We ran r²SCAN on La2HgO2Te2(001) surface (P42/nmc) and found that its surface energy is 0.42 J/m2.
We ran r2SCAN+U on V3As2O9 (P4bm) (remark: the magnetic order is undecided) and found that its net magnetic moment is 0.00 μB/atom.